Calculated properties

rev-vdW-DF2//r2SCAN+rVV10 run on alpha-cristobalite SiO₂ (101) surface, single silanol coverage 4.9 /nm², reaction O-AlMe2* + H → O-AlMe* + CH4 (ligand's removal by a hydrogen atom; following O-H* + AlMe3 → O-AlMe2* + CH4; the grafted Al is bonded to one O and one OH of the surface), 1.63 nm² cell (remark: not checked against measurements) finished: activation barrier (from the adsorbed state) = 0.52 eV, transition-state energy (relative to the separated reactants) = 0.41 eV, reverse barrier (from the adsorbed products) = 1.72 eV, overall barrier (largest rise from any state to a later one, desorption included) = 0.52 eV
rev-vdW-DF2//r2SCAN+rVV10 run on clean Si(001)-(2×1) surface, εxx = εyy = −3.0%, reaction BH3(g) → BH2* + H* (dissociative adsorption) at the two atoms of one dimer (bare Si and bare Si), 2.22 nm² cell (remark: r2SCAN+rVV10 missed its lab check on barriers) finished: activation barrier (from the adsorbed state) = 0.07 eV, transition-state energy (relative to the separated reactants) = -1.82 eV, reverse barrier = 0.04 eV
optB88-vdW//r2SCAN+rVV10 run on amorphous Si₃N₄, surface groups: 4.3 NH₂/nm² + 4.3 NH/nm², reaction N-H* + IiPr → N* and (IiPr·H)* (IiPr = 1,3-diisopropylimidazol-2-ylidene), 2.33 nm² cell (remark: r2SCAN+rVV10 missed its lab check on barriers; its edge-sharing tetrahedra may be unusually reactive; one patch of a glass that a learned potential made; the slab has a lower form) finished: activation barrier (from the adsorbed state) = 0.48 eV, transition-state energy (relative to the separated reactants) = -0.80 eV
rev-vdW-DF2//r2SCAN+rVV10 run on otherwise adsorbate-free Si(001)-(2×1) capped by one monolayer of Ge, reaction H* + H* → H2(g) (recombinative desorption) at the two atoms of one dimer (Ge-H and Ge-H), 2.36 nm² cell (remark: r2SCAN+rVV10 missed its lab check on barriers; a higher saddle may lie on the way; other bonds change too; the surface rearranged as it relaxed) finished: activation barrier = 1.78 eV, reverse barrier (from the adsorbed products) = 0.93 eV
HSE06-D3(BJ)//r2SCAN+rVV10 with a ωB97M-V cluster correction run on otherwise Cl-covered Ge(001) with a (2×1) reconstruction, reaction B2H6(g) → BH3* + BH3(g) (dissociative adsorption) at the two atoms of one dimer (bare Ge and bare Ge), 2.56 nm² cell (remark: r2SCAN+rVV10 missed its lab check on barriers; the products lie above the transition state; the saddle covers only part of the step) finished: activation barrier (from the adsorbed state) = 1.01 eV, transition-state energy (relative to the separated reactants) = 0.44 eV, overall barrier (largest rise from any state to a later one, desorption included) = 1.20 eV